First-principles data

amorphous In-Zn-O with In:Zn = 2:1, Zn atom (bonded to 4 O; 3.30 Å from the defect) at interstitial H (charge -1; as H on metal; nearest metals Zn at 1.7 Å, In at 1.9 Å, In at 2.7 Å, In at 3.1 Å and In at 3.2 Å) / HSE06 on r2SCAN geometries (remark: such values missed their lab check; a learned potential made the glass; usually not the lowest form at this charge; the sign means little, as η is near 1) / ⁶⁷Zn quadrupolar coupling constant C_Q: -21.3 MHz
H adatom on a freestanding WSi₂N₄ monolayer / hybrid DFT (HSE06) (remark: such sites, shapes and spins missed their lab check) / Bader charge on H (q = 0): -0.69 e / total spin magnetization for charge state -1: 0.0 Bohr magnetons / dNN(H–Si), q = -1: 1.48 Å / Bader charge on H (q = -1): -0.70 e
alpha-Al₂O₃ [R3̄c], Li_Al, charge -1, spin 1/2, about C1 symmetry, nucleus: Al with 6 O at 1.83 to 1.97 Å, 1.87 Å from the atom with the most spin / DD-PBE0 on HSE06 geometries (remark: the isotropic part lacks core polarization) / a_iso(²⁷Al): -24.6 MHz / ²⁷Al dipolar hyperfine coupling b (A∥ = a_iso + 2b): 1.24 MHz
amorphous Ga-Zn-O with Ga:Zn = 1:5, Zn atom (neighbours O at 1.90, 1.95 and 2.09 Å; H at 1.64 Å; nearest metal Zn at 2.92 Å; 1.64 Å from the defect) at an O vacancy holding one H (charge +1; as H on metal; the missing O was bonded to 5 Zn; nearest metals Zn at 1.9 Å, Zn at 2.3 Å, Zn at 2.3 Å, Zn at 2.4 Å and Zn at 2.7 Å) / HSE06 ΔSCF on r2SCAN geometries (remark: not checked against measurements; a learned potential made the glass; without the cell's charged background, about 0.2 eV higher per unit of positive charge) / Zn 2p binding energy relative to the average for zinc in the defect-free film: 0.17 eV
non-crystalline GeSe₂, one Xe atom, at the saddle point of the hop through one cell's limiting aperture, centered 2.5 Å from the closest atom of the undeformed glass, nearest contact Xe–Se 3.16 Å / r2SCAN+rVV10 (remark: a learned potential made the glass; the top is approximate, as no saddle converged) / QTAIM charge of Xe: 0.01 e / maximum atomic displacement of the glass: 1.13 Å / glass strain energy: 0.96 eV
the reaction HCHO* → CH2* + O* on Ir(111) precovered with 1.9 (MeCp) per nm², 1.61 nm² cell / harmonic transition-state theory on rev-vdW-DF2 (remark: this method missed its lab check on clean surfaces' barriers) / log10(kf/s⁻¹) at 200 °C: 2.9 / log10(kf/s⁻¹) at 300 °C: 4.7 / log10(kf/s⁻¹) at 400 °C: 6.0
zinc oxide ZnO, Co_Zn, orientation-averaged, defect charge +1, spin moment 4 μB, neglecting scattering by free electrons and holes / HSE06 (partly with r2SCAN force constants) + T-matrix and Boltzmann transport (remark: the same calculation in r2SCAN missed its lab check on dopants that give free carriers; the defect's scattering is probably a little low; leaves out scattering by the defect's spin or reorientation; the change in the bonds probably reaches beyond the atoms calculated) / phononic thermal conductivity at 300 K with 1 × 10¹⁷ defects per cubic centimeter: 54.1 W m⁻¹ K⁻¹ / κph (T = 300 K, n_def = 1 × 10¹⁸ cm⁻³): 54.1 W m⁻¹ K⁻¹ / phonon thermal conductivity at 300 K and a defect density of 1 × 10¹⁹ cm⁻³: 53.6 W m⁻¹ K⁻¹ / lattice thermal conductivity κL (300 K, 1e20 defects/cm³): 49.2 W m⁻¹ K⁻¹ / kL (300 K, defect conc. 1e21 cm⁻³): 31.5 W m⁻¹ K⁻¹
zinc-blende CdTe [F-43m], Re on Cd's site, net spin 1 μB at charge +2 and 0 μB at charge +1 / r2SCAN + one-dimensional multiphonon theory with HSE06 coupling (remark: from an extrapolated curve; other routes probably dominate; such values missed their lab check badly, and real capture can be far faster) / hole capture cross section by direct multiphonon emission at 300 K for the defect in charge state +1: 1.3e-21 cm²